Calculated properties

Crystal & Symmetry & Case & Functional & Remark & Activation energy of Cu's diffusion in the perfect crystal, in dynamics under a universal potential [eV] \\
\hline
Cu$_3$ZnScS$_4$ & No. 160 & element: Cu, temperature: 600, vacancies: 0 & PET-MAD, by classical dynamics & - & 0.27 \\
Cu$_2$ZnSc$_2$S$_5$ & No. 160 & element: Cu, temperature: 600, vacancies: 0 & PET-MAD, by classical dynamics & the mean slope of a curved Arrhenius plot & 0.42 \\
Cu$_5$Zn$_2$Sc$_2$S$_8$ & No. 6 & element: Cu, temperature: 600, vacancies: 0 & PET-MAD, by classical dynamics & - & 0.28 \\
K$_2$Cu$_9$S$_7$ & No. 44 & element: Cu, temperature: 600, vacancies: 0 & PET-MAD, by classical dynamics & - & 0.30 \\